compound, symmetry, theory, result
Yb2FeS4, Fd-3m, r²SCAN, density 5.53 g/cm³; energy above competing phases 47 meV/atom; cohesive energy 4.56 eV/atom; states at Fermi level 1.01 per eV per atom
Bi2 Cd1 O2 Se2, P4_2/nmc, r2SCAN+rVV10, density 8.30 g/cm³; energy above competing phases 16 meV/atom; cohesive energy 3.49 eV/atom
CuFe2Ti3(PO4)6, P1, r2SCAN+U, density 3.37 g/cm³; energy above competing phases 33 meV/atom
Cr1 O3 V1, R3c, r2SCAN+U, density 5.05 g/cm³; energy above competing phases 8 meV/atom